Simulation summary

Interstitial H in rutile SnO2 (P42/mnm) (charge +1) was studied in r²SCAN, where its minimum principal value of the onsite force-constant tensor Φii of the hydrogen atom equals 2.5 eV/Å², its intermediate principal value of the onsite force-constant tensor Φii of the hydrogen atom equals 4.9 eV/Å² and its largest eigenvalue of the on-site force-constant matrix of H equals 39.3 eV/Å².

Hf(NMe2)4 adsorbed on a free monolayer of MoS2, with one top S in 16 missing (coverage 0.72 per nm², intact) was studied in HSE06-D3//r²SCAN+rVV10 (remark: not checked against measurements; the gap nearly closes, so it's sensitive to the cell and method), where its E_slab+ads − E_slab − E_ads,free equals -1.18 eV.

Within r²SCAN, a Ga atom (bonded to 4 O; 3.62 Å from the defect) at interstitial H (charge +1; as a hydroxyl; nearest metals Ga at 2.4 Å, Zn at 2.6 Å, Ga at 2.6 Å, In at 2.7 Å and In at 2.7 Å) in a-InGaZnO4 obtained at a quenching rate of 270 K ps⁻¹ (remark: not checked against measurements; a learned potential made the glass; without the cell's charged background, about 0.2 eV higher per unit of positive charge; with the core hole its sign may differ) is found to have an initial-state Ga 1s core-level binding energy shift relative to the Ga average in the defect-free film of 0.01 eV and a Ga 1s binding energy shift in the initial-state approximation, relative to the same atom without the defect of 0.01 eV.

Within HSE06 + one-dimensional multiphonon theory, Os on Al's site in alpha-Al2O3 (R-3c) (net spin 2 μB at charge +3 and 3 μB at charge +2) (remark: the repulsion is overstated; such values missed their lab check badly, and real capture can be far faster) is found to have a direct multiphonon hole capture cross-section at 300 K, charge state +2 of 3e-23 cm², a direct multiphonon hole capture cross-section at 450 K, charge state +2 of 4.6e-22 cm², a direct multiphonon hole capture coefficient at 300 K for the defect in charge state +2 of 2.4e-16 cm³/s and an apparent activation energy Eσ for hole capture at charge +2, from the cross-section near 300 K of 0.18 eV.

the reaction Al(C2H5)3Cl* + TiCl3* → Al(C2H5)2Cl* + Ti(C2H5)Cl3* on Al-terminated Al3Ti(110) was studied in harmonic transition-state theory on r²SCAN+rVV10//rev-vdW-DF2 (remark: the same calculation in rev-vdW-DF2 missed its lab check on barriers), where its log10 of the reverse rate coefficient in s⁻¹ per surface site at 300 °C, for unit coverages of the reacting species equals 3.5.

a single N atom on a pristine freestanding hexagonal SiO2 bilayer was studied in transition-state theory on rev-vdW-DF2 on r²SCAN+rVV10 geometries (remark: not checked against measurements; the atom probably desorbs more easily than it passes; rough, by a factor of ten or more; no tunnelling), where its log₁₀(k/s⁻¹) for through-sheet barrier crossing from the landing site at 25 °C equals 5.8 and its log₁₀(k/s⁻¹) for through-sheet barrier crossing from the landing site at 400 °C equals 8.7.

wurtzite Al0.75Sc0.25N doped with 16.7% Gd on the cation sites (stress-free, one quasi-random Al28Sc12Gd8N48 cell) was studied in LDA, where its ε11^S (static, ⊥ c) equals 10.94 and its εzz (static, z ∥ c) at constant strain equals 15.04.

Within RPBE on r²SCAN geometries, aluminum diffusion via vacancies in hafnium(III) nitride (HfN) (Fm-3m) (on N's site, paired with a vacancy of N, rich limits set by the pure elements or spontaneous vacancies, ignoring other compounds) (remark: the same calculation in r2SCAN missed its lab check; diffusion in real samples may be far faster) is found to have a Hf-rich activation energy for diffusion via equilibrium vacancies of 2.40 eV and a N-rich activation energy for diffusion via equilibrium vacancies of 3.17 eV.

Within r²SCAN + spin-orbit coupling, ZrRhSn (P-62c) (r2SCAN structure) is found to have a ballistic conductance per unit area across the (0001) plane of 0.361 ×10¹⁵ S/m², a ballistic conductance per unit area across the (10-10) plane of 0.112 ×10¹⁵ S/m², a ballistic conductance per unit area across the (11-20) plane of 0.114 ×10¹⁵ S/m² and a ballistic conductance per unit area across the (10-11) plane of 0.248 ×10¹⁵ S/m².

Within TASK, LiRhGa2 (Fm-3m) (remark: not checked against measurements) is found to have a ballistic conductance per unit area across the (001) plane of 0.927 ×10¹⁵ S/m², a ballistic conductance per unit area across the (110) plane of 0.887 ×10¹⁵ S/m², a ballistic conductance per unit area across the (111) plane of 0.920 ×10¹⁵ S/m² and an average Sharvin conductance per unit area over all plane orientations of 0.911 ×10¹⁵ S/m².

the aqueous oxidation of the Si-H bond of Si(GeH3)2(SiH3)-H (a cluster model of SiGe) by peracetic acid (3 further explicit waters, etchant at 1 mol/L, one-step oxidation) was studied in ωB97M-V/SMD//B3LYP-D4 (remark: this method missed its lab check; probably too high, as this functional overestimates saddles with a long O-O bond), where its Gibbs energy of the transition state relative to the separated reactants (Si-O forms, H-O forms, Si-H breaks, O-O breaks and H transfer, 25 °C) equals 140.0 kJ/mol.

Within scalar-relativistic ωB97M-V, a free pair of neutral magnesium and vanadium atoms (lowest electronic state found, head-on collision, by centre-of-mass energy) (remark: not checked against measurements) is found to have a minimum internuclear distance at a collision energy of 1 eV of 2.122 angstrom, a minimum internuclear distance at a collision energy of 3 eV of 1.850 angstrom, a minimum internuclear distance at a collision energy of 10 eV of 1.482 angstrom, a minimum internuclear distance at a collision energy of 30 eV of 1.184 angstrom, a minimum internuclear distance at a collision energy of 100 eV of 0.900 angstrom and a minimum internuclear distance at a collision energy of 300 eV of 0.630 angstrom.